Relaxed structures from a DFT study of the reaction GeH4(g) + H* → GeH3* + H2(g) (exchange with a surface group; the molecule's H atom bonds to the surface group's H atom, and the rest of the molecule stays on the surface) at a surface N adatom on H-covered AlN(0001)-2×2 with N adatoms

They can include metastable forms and reference structures, such as a clean host or a free molecule. Learned potentials proposed many of the starting structures, and made any amorphous part.

A slab (Al48B3F9GeH19N51), relaxed in r2SCAN+rVV10 with the first 45 atoms held:
131
Lattice="10.7519 0 0 -5.3759 9.3114 0 0 0 30" pbc="T T F"
F 3.006 1.156 6
F 8.248 2.026 6
F -0.502 3.026 6
F -2.37 4.259 6
F 2.872 5.129 6
F 4.874 6.13 6
F 3.006 7.363 6
F -2.504 8.233 6
F -0.502 9.234 6
B 3.584 0 6.457
B -1.792 3.104 6.457
B 3.584 6.208 6.457
H 8.96 0 6.987
H 0.896 1.552 6.987
H 6.272 1.552 6.987
H 3.584 3.104 6.987
H 0.896 4.656 6.987
H 6.272 4.656 6.987
H -1.792 6.208 6.987
H -4.48 7.76 6.987
H 0.896 7.76 6.987
N 3.584 0 7.997
N 8.96 0 7.997
N 0.896 1.552 7.997
N 6.272 1.552 7.997
N -1.792 3.104 7.997
N 3.584 3.104 7.997
N 0.896 4.656 7.997
N 6.272 4.656 7.997
N -1.792 6.208 7.997
N 3.584 6.208 7.997
N -4.48 7.76 7.997
N 0.896 7.76 7.997
Al 1.792 0 8.585
Al 7.168 0 8.585
Al -0.896 1.552 8.585
Al 4.48 1.552 8.585
Al 1.792 3.104 8.585
Al 7.168 3.104 8.585
Al -0.896 4.656 8.585
Al 4.48 4.656 8.585
Al -3.584 6.208 8.585
Al 1.792 6.208 8.585
Al -0.896 7.76 8.585
Al 4.48 7.76 8.585
N 7.172 0.007 10.467
N 9.852 1.545 10.474
N 4.484 1.559 10.463
N 1.796 3.11 10.467
N 7.164 3.097 10.474
N 4.476 4.649 10.474
N -0.892 4.662 10.463
N -3.581 6.214 10.466
N 1.788 6.2 10.474
N -0.9 7.753 10.474
N 4.484 7.766 10.463
N -3.588 9.305 10.473
Al 3.59 0.012 11.083
Al 0.895 1.551 11.066
Al 6.258 1.553 11.104
Al -1.785 3.115 11.084
Al 3.592 3.092 11.103
Al 0.882 4.657 11.104
Al 6.271 4.654 11.066
Al -1.784 6.195 11.102
Al 3.59 6.219 11.084
Al 0.896 7.758 11.065
Al 6.258 7.761 11.103
Al 3.592 9.3 11.103
N 0.897 1.554 12.918
N 6.273 4.658 12.918
N 0.898 7.762 12.917
N 3.597 0.025 12.979
N 6.247 1.551 12.993
N -1.778 3.128 12.982
N 3.596 3.082 12.992
N 0.871 4.656 12.993
N -1.781 6.184 12.99
N 3.597 6.231 12.981
N 6.248 7.759 12.99
N 3.596 9.29 12.991
Al 1.787 0.013 13.542
Al -0.883 1.554 13.542
Al 1.785 3.092 13.55
Al 7.163 3.117 13.543
Al 4.493 4.659 13.541
Al 1.788 6.221 13.543
Al 7.161 6.196 13.549
Al -0.884 7.762 13.535
Al 1.786 9.299 13.549
Al 4.48 1.551 13.712
Al -0.896 4.655 13.712
Al 4.481 7.759 13.714
N 1.777 0.032 15.386
N -0.861 1.554 15.384
N 1.775 3.074 15.393
N 7.152 3.136 15.387
N 4.515 4.658 15.384
N 1.776 6.241 15.388
N 7.151 6.177 15.392
N -0.865 7.762 15.374
N 1.774 9.28 15.393
N 4.482 1.554 15.835
N -0.894 4.657 15.836
N 4.484 7.762 15.818
Al 0.895 1.551 16.019
Al 6.271 4.656 16.019
Al 0.887 7.76 16.015
Al 8.87 0.161 16.146
Al 6.461 1.554 16.149
Al 8.869 2.945 16.148
Al 3.493 3.268 16.148
Al 1.084 4.659 16.149
Al 3.494 6.052 16.145
Al -1.882 6.372 16.146
Al -1.882 9.152 16.145
Al -4.292 7.762 16.151
N 8.069 1.554 17.335
N 2.693 4.66 17.335
N -2.676 7.763 17.331
H 0.84 7.754 17.643
H 0.884 1.543 17.651
H 6.261 4.651 17.651
H 8.068 1.554 18.348
H 2.692 4.658 18.348
H -2.677 7.763 18.343
H 3.139 7.79 18.723
H 5.612 7.665 18.925
Ge 4.303 7.707 19.704
H 4.17 6.44 20.533
H 4.291 8.931 20.605

A slab (Al48B3F9GeH19N51), relaxed in r2SCAN+rVV10 with the first 45 atoms held:
131
Lattice="10.7519 0 0 -5.3759 9.3114 0 0 0 30" pbc="T T F"
F 3.006 1.156 6
F 8.248 2.026 6
F -0.502 3.026 6
F -2.37 4.259 6
F 2.872 5.129 6
F 4.874 6.13 6
F 3.006 7.363 6
F -2.504 8.233 6
F -0.502 9.234 6
B 3.584 0 6.457
B -1.792 3.104 6.457
B 3.584 6.208 6.457
H 8.96 0 6.987
H 0.896 1.552 6.987
H 6.272 1.552 6.987
H 3.584 3.104 6.987
H 0.896 4.656 6.987
H 6.272 4.656 6.987
H -1.792 6.208 6.987
H -4.48 7.76 6.987
H 0.896 7.76 6.987
N 3.584 0 7.997
N 8.96 0 7.997
N 0.896 1.552 7.997
N 6.272 1.552 7.997
N -1.792 3.104 7.997
N 3.584 3.104 7.997
N 0.896 4.656 7.997
N 6.272 4.656 7.997
N -1.792 6.208 7.997
N 3.584 6.208 7.997
N -4.48 7.76 7.997
N 0.896 7.76 7.997
Al 1.792 0 8.585
Al 7.168 0 8.585
Al -0.896 1.552 8.585
Al 4.48 1.552 8.585
Al 1.792 3.104 8.585
Al 7.168 3.104 8.585
Al -0.896 4.656 8.585
Al 4.48 4.656 8.585
Al -3.584 6.208 8.585
Al 1.792 6.208 8.585
Al -0.896 7.76 8.585
Al 4.48 7.76 8.585
N 7.172 0.006 10.466
N 9.853 1.545 10.474
N 4.484 1.559 10.463
N 1.796 3.11 10.467
N 7.164 3.097 10.473
N 4.476 4.649 10.474
N -0.892 4.663 10.463
N -3.58 6.214 10.467
N 1.788 6.2 10.474
N -0.9 7.753 10.474
N 4.484 7.766 10.463
N -3.588 9.305 10.474
Al 3.59 0.012 11.084
Al 0.896 1.55 11.067
Al 6.258 1.553 11.102
Al -1.785 3.116 11.083
Al 3.592 3.092 11.103
Al 0.882 4.657 11.104
Al 6.271 4.655 11.066
Al -1.783 6.196 11.104
Al 3.591 6.219 11.084
Al 0.895 7.758 11.066
Al 6.258 7.761 11.104
Al 3.593 9.299 11.103
N 0.898 1.554 12.919
N 6.273 4.658 12.917
N 0.897 7.761 12.917
N 3.597 0.024 12.981
N 6.248 1.552 12.989
N -1.778 3.128 12.98
N 3.596 3.082 12.991
N 0.871 4.655 12.993
N -1.78 6.185 12.992
N 3.598 6.232 12.982
N 6.247 7.76 12.993
N 3.597 9.289 12.99
Al 1.788 0.013 13.544
Al -0.883 1.555 13.54
Al 7.164 3.117 13.54
Al 4.493 4.658 13.542
Al 1.787 6.221 13.543
Al 7.161 6.196 13.549
Al -0.882 7.762 13.542
Al 1.786 9.3 13.546
Al 1.786 3.092 13.55
Al 4.481 1.551 13.713
Al -0.896 4.655 13.713
Al 4.479 7.759 13.713
N 1.776 0.033 15.389
N -0.863 1.554 15.382
N 1.775 3.073 15.393
N 7.153 3.137 15.383
N 4.515 4.658 15.385
N 1.775 6.24 15.386
N 7.15 6.177 15.391
N -0.861 7.762 15.385
N 1.776 9.281 15.387
N 4.485 1.553 15.814
N -0.895 4.657 15.836
N 4.481 7.762 15.836
Al 0.891 1.552 16.016
Al 6.271 4.654 16.019
Al 0.895 7.761 16.019
Al 8.867 0.163 16.147
Al 6.459 1.554 16.141
Al 8.867 2.945 16.147
Al 3.495 3.264 16.149
Al 1.084 4.658 16.149
Al 3.492 6.048 16.148
Al -1.884 6.371 16.148
Al -4.292 7.761 16.149
Al -1.882 9.155 16.149
N 8.064 1.555 17.331
N 2.69 4.66 17.334
N -2.686 7.761 17.334
H 0.863 1.548 17.649
H 6.266 4.639 17.65
H 0.889 7.766 17.651
H 8.058 1.555 18.344
H 2.693 4.661 18.347
H -2.684 7.759 18.347
H 3.734 1.54 18.529
Ge 3.136 1.539 19.935
H 2.275 0.301 20.112
H 2.298 2.79 20.126
H 4.28 1.522 20.94

A slab (Al48B3F9GeH19N51), relaxed in r2SCAN+rVV10 with the first 45 atoms held:
131
Lattice="10.7519 0 0 -5.3759 9.3114 0 0 0 30" pbc="T T F"
F 3.006 1.156 6
F 8.248 2.026 6
F -0.502 3.026 6
F -2.37 4.259 6
F 2.872 5.129 6
F 4.874 6.13 6
F 3.006 7.363 6
F -2.504 8.233 6
F -0.502 9.234 6
B 3.584 0 6.457
B -1.792 3.104 6.457
B 3.584 6.208 6.457
H 8.96 0 6.987
H 0.896 1.552 6.987
H 6.272 1.552 6.987
H 3.584 3.104 6.987
H 0.896 4.656 6.987
H 6.272 4.656 6.987
H -1.792 6.208 6.987
H -4.48 7.76 6.987
H 0.896 7.76 6.987
N 3.584 0 7.997
N 8.96 0 7.997
N 0.896 1.552 7.997
N 6.272 1.552 7.997
N -1.792 3.104 7.997
N 3.584 3.104 7.997
N 0.896 4.656 7.997
N 6.272 4.656 7.997
N -1.792 6.208 7.997
N 3.584 6.208 7.997
N -4.48 7.76 7.997
N 0.896 7.76 7.997
Al 1.792 0 8.585
Al 7.168 0 8.585
Al -0.896 1.552 8.585
Al 4.48 1.552 8.585
Al 1.792 3.104 8.585
Al 7.168 3.104 8.585
Al -0.896 4.656 8.585
Al 4.48 4.656 8.585
Al -3.584 6.208 8.585
Al 1.792 6.208 8.585
Al -0.896 7.76 8.585
Al 4.48 7.76 8.585
N 7.172 0.006 10.467
N 9.852 1.545 10.474
N 4.483 1.559 10.463
N 1.796 3.11 10.467
N 7.164 3.097 10.474
N 4.476 4.649 10.474
N -0.892 4.662 10.463
N -3.581 6.214 10.467
N 1.788 6.201 10.474
N -0.9 7.753 10.473
N 4.483 7.766 10.463
N -3.588 9.305 10.473
Al 3.59 0.011 11.083
Al 0.895 1.551 11.066
Al 6.257 1.553 11.103
Al -1.786 3.115 11.084
Al 3.593 3.093 11.104
Al 0.881 4.657 11.104
Al 6.271 4.654 11.067
Al -1.783 6.196 11.103
Al 3.591 6.219 11.085
Al 0.895 7.758 11.066
Al 6.257 7.761 11.103
Al 3.592 9.3 11.104
N 0.897 1.555 12.918
N 6.273 4.658 12.918
N 0.897 7.762 12.917
N 3.597 0.023 12.979
N 6.247 1.552 12.991
N -1.779 3.128 12.982
N 3.596 3.082 12.992
N 0.871 4.655 12.992
N -1.779 6.185 12.99
N 3.598 6.23 12.983
N 6.246 7.76 12.991
N 3.596 9.29 12.992
Al 1.787 0.013 13.541
Al -0.883 1.555 13.543
Al 1.786 3.092 13.549
Al 7.162 3.117 13.543
Al 4.494 4.657 13.546
Al 1.787 6.221 13.542
Al 7.161 6.197 13.546
Al -0.883 7.762 13.541
Al 1.785 9.301 13.548
Al 4.479 1.55 13.713
Al -0.897 4.655 13.713
Al 4.479 7.759 13.713
N 1.774 0.032 15.384
N -0.861 1.555 15.386
N 1.776 3.075 15.392
N 7.151 3.136 15.386
N 4.517 4.657 15.392
N 1.776 6.24 15.384
N 7.152 6.181 15.386
N -0.861 7.761 15.384
N 1.774 9.282 15.39
N 4.479 1.551 15.815
N -0.896 4.658 15.835
N 4.48 7.761 15.835
Al 0.896 1.552 16.018
Al 6.277 4.66 16.018
Al 0.895 7.76 16.017
Al 8.867 0.164 16.148
Al 6.456 1.554 16.148
Al 8.867 2.945 16.149
Al 1.082 4.659 16.146
Al 3.491 6.049 16.148
Al -1.885 6.372 16.147
Al -4.293 7.763 16.147
Al -1.884 9.153 16.143
Al 3.494 3.263 16.152
N 8.065 1.555 17.334
N 2.686 4.661 17.336
N -2.686 7.764 17.333
H 0.895 1.544 17.649
H 6.296 4.678 17.647
H 0.889 7.754 17.649
H 8.062 1.553 18.347
H 2.672 4.681 18.349
H -2.69 7.762 18.346
H 4.838 2.175 18.571
Ge 4.427 2.626 19.971
H 4.588 4.132 20.066
H 2.978 2.229 20.203
H 5.322 1.933 20.987

A slab (Al48B3F9GeH17N51), relaxed in r2SCAN+rVV10 with the first 45 atoms held:
129
Lattice="10.7519 0 0 -5.3759 9.3114 0 0 0 30" pbc="T T F"
F 3.006 1.156 6
F 8.248 2.026 6
F -0.502 3.026 6
F -2.37 4.259 6
F 2.872 5.129 6
F 4.874 6.13 6
F 3.006 7.363 6
F -2.504 8.233 6
F -0.502 9.234 6
B 3.584 0 6.457
B -1.792 3.104 6.457
B 3.584 6.208 6.457
H 8.96 0 6.987
H 0.896 1.552 6.987
H 6.272 1.552 6.987
H 3.584 3.104 6.987
H 0.896 4.656 6.987
H 6.272 4.656 6.987
H -1.792 6.208 6.987
H -4.48 7.76 6.987
H 0.896 7.76 6.987
N 3.584 0 7.997
N 8.96 0 7.997
N 0.896 1.552 7.997
N 6.272 1.552 7.997
N -1.792 3.104 7.997
N 3.584 3.104 7.997
N 0.896 4.656 7.997
N 6.272 4.656 7.997
N -1.792 6.208 7.997
N 3.584 6.208 7.997
N -4.48 7.76 7.997
N 0.896 7.76 7.997
Al 1.792 0 8.585
Al 7.168 0 8.585
Al -0.896 1.552 8.585
Al 4.48 1.552 8.585
Al 1.792 3.104 8.585
Al 7.168 3.104 8.585
Al -0.896 4.656 8.585
Al 4.48 4.656 8.585
Al -3.584 6.208 8.585
Al 1.792 6.208 8.585
Al -0.896 7.76 8.585
Al 4.48 7.76 8.585
N 7.171 0.007 10.465
N 9.853 1.545 10.481
N 4.485 1.559 10.46
N 1.794 3.108 10.473
N 7.164 3.097 10.472
N -0.892 4.664 10.46
N 4.477 4.651 10.47
N -3.58 6.214 10.465
N 1.789 6.202 10.47
N -0.9 7.753 10.472
N 4.483 7.765 10.462
N -3.589 9.305 10.481
Al 3.596 0.012 11.081
Al 0.895 1.55 11.076
Al 6.257 1.554 11.104
Al -1.787 3.12 11.081
Al 3.599 3.095 11.1
Al 0.881 4.664 11.101
Al 6.27 4.655 11.065
Al -1.783 6.196 11.104
Al 3.59 6.217 11.089
Al 0.896 7.757 11.065
Al 6.253 7.755 11.102
Al 3.59 9.293 11.102
N 0.894 1.549 12.947
N 6.275 4.658 12.913
N 0.897 7.764 12.913
N 3.603 0.025 12.978
N 6.244 1.553 12.99
N -1.78 3.133 12.978
N 3.605 3.088 12.984
N 0.871 4.666 12.984
N -1.777 6.184 12.99
N 3.596 6.229 12.982
N 6.241 7.75 12.991
N 3.591 9.28 12.991
Al 9.835 1.552 13.512
Al 1.803 3.123 13.518
Al 7.159 3.119 13.539
Al 7.165 6.189 13.547
Al -0.878 7.759 13.539
Al -3.574 9.294 13.513
Al 1.778 9.299 13.547
Al 4.499 4.665 13.56
Al 1.79 6.229 13.56
Al 4.478 1.561 13.73
Al -0.887 4.659 13.73
Al 4.471 7.745 13.739
N 1.783 0.011 15.381
N -0.882 1.55 15.38
N 1.773 3.07 15.358
N 7.157 3.13 15.379
N 4.55 4.664 15.391
N 7.161 6.181 15.386
N 1.765 6.272 15.392
N -0.867 7.763 15.379
N 1.773 9.292 15.385
Al 0.896 1.552 15.681
N 4.478 1.553 15.833
N -0.894 4.654 15.833
N 4.484 7.767 15.846
Al 6.289 4.656 16.025
Al 0.888 7.774 16.025
Al 6.454 1.557 16.141
Al 8.859 2.965 16.15
Al -1.878 6.368 16.141
Al -1.862 9.155 16.15
Al 8.855 0.14 16.151
Al 3.476 3.326 16.209
Al 1.143 4.673 16.209
Al 3.451 5.977 16.241
Al -4.306 7.739 16.152
N 8.095 1.556 17.337
N 2.666 4.617 17.314
N -2.7 7.789 17.337
H 6.391 4.651 17.65
H 0.833 7.861 17.65
H 0.866 1.532 17.654
H 8.04 1.556 18.349
H -2.672 7.74 18.349
Ge 1.19 1.992 19.112
H 2.696 2.027 19.229
H 0.505 3.324 19.305
H 0.564 0.88 19.947
